Computed values

DFT-PBEsol gives a (10-10) slab of Ti2Ge (around 12 Å in thickness) a lattice constant a of 4.459 Å, a lattice constant b of 5.297 Å, a mean distance to the nearest neighbour of 2.582 Å and a height between the outermost atoms of 10.41 Å.
DFT-r2SCAN predicts that a Te_Po center in PoO2 (polonium dioxide) (space group Fm-3m, No. 225) (1 out of 16) has a lattice constant a of 5.445 Å, a mean distance from the doped site to its 8 nearest neighbours of 2.331 Å and a change in volume per atom of -0.455 %.
DFT-r2SCAN predicts that an In_Sn center in SnGe5Se5Te (space group P3m1, No. 156) (1 out of 4) has a lattice constant a of 3.989 Å, a lattice constant c of 21.83 Å, a mean distance from the doped site to its 6 nearest neighbours of 3.095 Å and a change in volume per atom of -0.539 %.
DFT-r2SCAN gives an O_Cl center (site 1 of 2) in Rb2VF2Cl4 (space group C2/m, No. 12) (1 out of 16) a lattice constant a of 9.140 Å, a lattice constant b of 10.07 Å, a lattice constant c of 6.679 Å, a mean distance from the doped site to its nearest neighbour of 1.588 Å and a change in volume per atom of -0.981 %.
DFT-r2SCAN predicts that MgScZn3 (space group P21/m) has a lattice constant a of 3.172 Å, a lattice constant b of 4.342 Å and a lattice constant c of 12.70 Å.
DFT-r2SCAN predicts that a Sn_V center in VRh3 (space group Pm-3m, No. 221) (1 out of 8) has a lattice constant a of 3.793 Å, a mean distance from the doped site to its 12 nearest neighbours of 2.753 Å and a change in volume per atom of 1.498 %.
DFT-r2SCAN predicts that Sr2AgCu3P4 (space group P-4m2, No. 115) has a lattice constant a of 4.223 Å and a lattice constant c of 9.885 Å.
DFT-r2SCAN predicts that Ca3Pd2Ag (space group P4/mmm) has a lattice constant a of 3.558 Å and a lattice constant c of 10.76 Å.
DFT-r2SCAN predicts that a Cu_Au center in Zr2PdAu (space group P4/mmm, No. 123) (1 out of 8) has a lattice constant a of 4.345 Å, a lattice constant c of 3.967 Å, a mean distance from the doped site to its 12 nearest neighbours of 2.949 Å and a change in volume per atom of -0.709 %.
DFT-HSE06 predicts that InAl3As3Sb (space group R3m) has a lattice constant a of 4.176 Å, a lattice constant c of 40.98 Å, a density of 4.365 g/cm³, a mean distance to the nearest neighbour of 2.509 Å and a shortest distance between two atoms of 2.445 Å.
DFT-r2SCAN gives HfSiO4 (hafnium silicate) (space group I4_1/amd, No. 141) a lattice constant a of 6.556 Å and a lattice constant c of 5.966 Å. Experimentally, HfSiO4 (I41/amd) has a = 6.58, c = 5.98 Å (hafnon, zircon type, X-ray diffraction).
DFT-r2SCAN gives a Ga_In center (6-fold site) in CsIn3 (space group F222, No. 22) (1 out of 18) a lattice constant a of 10.01 Å, a lattice constant b of 10.03 Å, a lattice constant c of 16.89 Å, a mean distance from the doped site to its 6 nearest neighbours of 2.963 Å and a change in volume per atom of -1.332 %.
DFT-r2SCAN gives a W_Ta center in Ta4AlSi (space group P4/mcc, No. 124) (1 out of 16) a lattice constant a of 6.231 Å, a lattice constant c of 5.083 Å, a mean distance from the doped site to its 5 nearest neighbours of 2.661 Å and a change in volume per atom of -0.681 %.
DFT-r2SCAN predicts that CuSn2 (space group Pnma, No. 62) has a lattice constant a of 5.357 Å, a lattice constant b of 4.101 Å, a lattice constant c of 11.69 Å, a density of 7.786 g/cm³, a mean distance to the nearest neighbour of 2.684 Å and a shortest distance between two atoms of 2.563 Å.
DFT-r2SCAN gives a Sn_In center (site 2 of 8) in In8N5As3 (space group P3m1, No. 156) (1 out of 24) a lattice constant a of 3.830 Å, a lattice constant c of 24.84 Å, a mean distance from the doped site to its 3 nearest neighbours of 2.186 Å and a change in volume per atom of 0.059 %.
DFT-r2SCAN gives Au2GeSb (space group Pmmn, No. 59) a lattice constant a of 4.206 Å, a lattice constant b of 5.560 Å, a lattice constant c of 7.418 Å, a density of 11.26 g/cm³, a mean distance to the nearest neighbour of 2.742 Å and a shortest distance between two atoms of 2.696 Å.
DFT-r2SCAN gives a Fe_Si center in Hf5Si3 (space group P6_3/mcm, No. 193) (1 out of 12) a lattice constant a of 7.854 Å, a lattice constant c of 5.510 Å, a mean distance from the doped site to its 11 nearest neighbours of 2.856 Å and a change in volume per atom of 0.256 %.
rVV10 gives a Sb_Nb center in 2H-niobium disulfide (1 out of 8) a lattice constant a of 3.435 Å, a lattice constant c of 12.00 Å, a mean distance from the doped site to its 6 nearest neighbours of 2.672 Å and a change in volume per atom of 3.611 %.
r2SCAN+rVV10 predicts that Mo4SSe2Te5 (space group Cm, No. 8) has a lattice constant a of 28.24 Å, a lattice constant b of 3.433 Å and a lattice constant c of 5.939 Å.
DFT-r2SCAN gives a Cd_Sc center in orthorhombic lanthanum scandate (space group Pnma, No. 62) (1 out of 8) a lattice constant a of 5.829 Å, a lattice constant b of 8.135 Å, a lattice constant c of 5.686 Å, a mean distance from the doped site to its 6 nearest neighbours of 2.211 Å and a change in volume per atom of 1.188 %.
DFT-r2SCAN gives an Au_Nb center (site 2 of 2) in NbIr (space group Pmma, No. 51) (1 out of 12) a lattice constant a of 13.74 Å, a lattice constant b of 2.854 Å, a lattice constant c of 4.839 Å, a mean distance from the doped site to its 12 nearest neighbours of 2.817 Å and a change in volume per atom of -0.326 %.
DFT-r2SCAN predicts that an Au_Cd center in Mg2Ag3Cd3 (space group P-6m2, No. 187) (1 out of 9) has a lattice constant a of 5.995 Å, a lattice constant c of 4.811 Å, a mean distance from the doped site to its 12 nearest neighbours of 2.950 Å and a change in volume per atom of -1.102 %.
DFT-r2SCAN gives a Hf_Sc center in ScCuIn (space group P6_3/mmc, No. 194) (1 out of 12) a lattice constant a of 4.510 Å, a lattice constant c of 6.346 Å, a mean distance from the doped site to its 14 nearest neighbours of 3.028 Å and a change in volume per atom of -0.347 %.
DFT-r2SCAN gives InAlS2 (space group I4/mcm) a lattice constant a of 7.906 Å and a lattice constant c of 5.841 Å.